Calculated properties

crystal  symmetry  functional  result  measured
Y2Ir3AlSi4  P-4m2, No. 115  DFT-r2SCAN  enthalpy of formation -1.0 eV atom⁻¹  -
Y2GaAlC  P4/mmm, No. 123  DFT-r2SCAN  B0 98 GPa  -
HgTe  Pnma  r2SCAN+rVV10  band gap pressure coefficient -118 meV/GPa; calculated derivative of the band gap with respect to ln V 2.38 eV; calculated dE_g^dir/d ln V -0.31 eV; bulk modulus 20.2 GPa  HgTe (F-43m): bulk modulus 45.5 GPa; HgTe (zincblende, F-43m): pressure slope of the gap 100 meV/GPa (300 K, s-p gap of inverted band structure, uncertainty ±5)
Y2TaIr4Ge3  P-4m2, No. 115  DFT-r2SCAN  optical reflectivity R at 450 nm 44 %; optical reflectivity R at 550 nm 42 %; optical reflectivity R at 633 nm 43 %; optical reflectivity R at 650 nm 44 %  -
Cu3Ag  R-3m, No. 166  DFT-r2SCAN  volume-normalized absorption cross section of a small nanosphere in water (400–700 nm) 31 μm²/μm³; volume-normalized absorption cross section of a small nanosphere in water (700–1350 nm) 1.1 μm²/μm³  -
monoclinic RbTaO3  C2/m  r2SCAN shifted to the HSE06 gap  optical absorption edge at 1 μm⁻¹ (direct transitions only) 5.33 eV; calculated onset energy in excess of the band gap Eg 0.17 eV; optical absorption edge at 10 μm⁻¹ (direct transitions only) 5.52 eV; direct-transition absorption coefficient α(589 nm) 0.00 per μm; maximum theoretical PV efficiency for a 0.5-micrometer-thick absorber (direct absorption only) 0.0 %  -
Cs3CaCd2Br9  P-3m1, No. 164  r2SCAN+rVV10  in-plane (ab) electron effective mass 0.27 mₑ; conduction-band effective mass along c 0.36 mₑ  -
Ti4ZnInO2  P-6m2  DFT-r2SCAN  partial DOS of Ti 3d states at EF per eV and Ti atom 1.10; partial DOS of Zn 3d states at EF per eV and Zn atom 0.035; partial DOS of In 5s states at EF per eV and In atom 0.014; partial DOS of In 5p states at EF per eV and In atom 0.14; partial DOS of O 2p states at EF per eV and O atom 0.11  -
Er(HSO4)3  P21/c, No. 14  DFT-r2SCAN  Er 5d orbital occupancy per atom 1.2; occupied Er 5d band center relative to the valence band maximum -4.58 eV; H 1s orbital occupancy per atom 0.4; occupied H 1s band center relative to the valence band maximum -8.22 eV; S 3p orbital occupancy per atom 1.3; occupied S 3p band center relative to the valence band maximum -6.23 eV  -
Ca3Y2NpN6  C2/m  r2SCAN shifted to the HSE06 gap  optical absorption edge at 1 μm⁻¹ (direct transitions only) 2.87 eV; calculated onset energy in excess of the band gap Eg 0.07 eV; optical absorption edge at 10 μm⁻¹ (direct transitions only) 3.24 eV; direct-transition absorption coefficient α(589 nm) 0.00 per μm; maximum theoretical PV efficiency for a 0.5-micrometer-thick absorber (direct absorption only) 5.5 %  -
CaZnGa3  I-4m2, No. 119  DFT-r2SCAN  C11 122 GPa; C12 32.8 GPa; C13 32.2 GPa; C33 154 GPa; C44 46.4 GPa; C66 35.0 GPa  -
Sc4C3  I-43d, No. 220  DFT-r2SCAN  average Sc Bader charge 1.66 e; average C Bader charge -2.21 e  -